* monoclinic zirconium oxide (P2_1/c), Si-N pair (Si_Zr–N_O), C1-symmetric defect at the 3-fold O site, q = +2: PBEsol at r2SCAN's lattice length of the defect's N-O bond 1.358 angstrom, average distance between the defect Si atom and 3 neighboring O atoms 1.732 angstrom